Computed values

1. Ga3IO8 [P2]: optB86b-vdW net moment 0.00 μB per atom
2. Na7Ba8AgTe8F8 [P-42m]: r2SCAN+rVV10 net moment 0.00 μB per atom
3. CsTa3SnSb2 [C2/m]: r2SCAN+rVV10 net moment 0.00 μB per atom
4. Li8Ba3Ca3Si4N12 [P2]: DFT (r2SCAN) net moment 0.00 μB per atom
5. ZnAl4SiAs6 [I-42d]: HSEsol net moment 0.00 μB per atom
6. KY2AgO4 [P-3m1]: DFT (r2SCAN) net moment 0.00 μB per atom
7. BiInF8 [C2/m]: HSE06+D3 net moment 0.00 μB per atom
8. Sr4Co3IO12 [R-3]: r2SCAN+U net moment 0.00 μB per atom
9. CaCu16In8B7Se31Br [P1]: r2SCANh net moment 0.00 μB per atom
10. CsRh8Be2Al4Te2 [P4/mmm]: DFT (r2SCAN) net moment 0.00 μB per atom
11. Zr9SnTe17 [P3m1]: DFT (r2SCAN) net moment 0.00 μB per atom
12. Ba24ThZr2RuO32 [P4/mmm]: r2SCANh (remark: the magnetic order is undecided) net moment 0.07 μB per atom
13. almandine garnet Fe3Al2Si3O12: hybrid DFT (HSE06) (remark: the magnetic order is undecided) net moment 0.20 μB per atom
14. MgSc2SnO6 [R-3]: DFT (r2SCAN) net moment 0.00 μB per atom
15. BiAl(AsO3)(BO3) [P21]: DFT (r2SCAN) net moment 0.00 μB per atom
16. niobium oxide phosphate (NbO(PO4)) [P212121]: r2SCAN+rVV10 net moment 0.00 μB per atom
17. LiBeN [Cmce]: DFT (r2SCAN) net moment 0.00 μB per atom
18. ThSnO2F2 [P4mm]: optB86b-vdW net moment 0.00 μB per atom
19. CsLuSi4Te10 [I-4]: DFT (r2SCAN) net moment 0.00 μB per atom
20. Hf4Ta8CuC10 [P2/m]: DFT (r2SCAN) net moment 0.00 μB per atom
21. titanium(IV) oxide-II [Pbcn]: r2SCAN+rVV10 net moment 0.00 μB per atom
22. NaSnSb2 [I-42d]: DFT (r2SCAN) net moment 0.00 μB per atom
23. aluminum orthotantalate (AlTaO4) [Cmmm]: PBE0 net moment 0.00 μB per atom
24. Ni13Ir3 [Amm2]: DFT (r2SCAN) net moment 0.76 μB per atom
25. Mg6ScZr5N12 [P2/m]: DFT (r2SCAN) net moment 0.00 μB per atom
26. CeSiO4 [I41/amd]: DFT (r2SCAN) net moment 0.00 μB per atom
27. Ta2Cu2CS2 [P-3m1]: DFT (r2SCAN) net moment 0.00 μB per atom
28. KW3Te3 [P63/m]: r2SCAN+rVV10 net moment 0.00 μB per atom
29. ScIn3O6 [Ia-3]: DFT (r2SCAN) net moment 0.00 μB per atom
30. La47MgNi15N [Cm]: DFT (r2SCAN) (remark: the magnetic order is undecided) net moment 0.01 μB per atom
31. Ca3V17O20 [R-3m]: r2SCAN+U net moment 0.07 μB per atom
32. CsLiCdGeP4 [I-4]: r2SCAN+rVV10 net moment 0.00 μB per atom